Calculated properties

Calculations on Sb_Al in theta-Al2Cu (x_Sb = 25%) with WC yield a density of states within about 0.4 eV of the Fermi level of 0.313 states/eV per atom.

With mBEEF, we obtain for the monoclinic Mg2CdZnSe4 (0 1 0) surface (space group No. 8) (slab thickness = 10.4 Å) (remark: doubtful: it includes the strain energy of another functional's geometry) a surface energy of 0.37 J/m².

Calculations on tetragonal Zr4CrZn3 (space group No. 123) with MACE-MPA-0 (machine-learned potential) yield a volume of 18.3 Å³ per atom.

Calculations on orthorhombic Au2Ag6Sb (space group No. 71) with hybrid DFT (HSE06) yield a density of states within about 0.2 eV of the Fermi level of 0.214 states/eV per atom.